First-principles data

Calculations on VTeS in P2/m (spin-polarized, FM) with HSE06+D3(BJ) yield an average DOS within approximately ±0.4 eV of the Fermi level of 0.140 states/eV per atom, a spin polarization near the Fermi level of 19.77 % and a largest on-site spin moment of 1.719 Bohr magnetons.